First-principles data

- Cu3Co5 (#25): GGA-PBE volume per atom 11 Å3/atom
- Zr2AlC MAX phase: GGA-PBEsol volume per atom 17 Å3/atom
- Sn2GeSi5 (#160), +1% (100) biaxial strain: GFN1-xTB (tight binding) volume per atom 25 Å3/atom
- pyrochlore yttrium hafnate: GGA-PBEsol volume per atom 13 Å3/atom